Calculated properties

crystal  system  theory  N-O bond distance at the defect site [Å]  average distance between the defect F atom and 3 neighboring Hf atoms [Å]
baddeleyite-type hafnia  O-site F neighboring interstitial N (F_{O}–Nᵢ), charge state 0, 3-fold coordinated O site, C1 symmetry  PBEsol at r2SCAN's lattice  1.490  2.199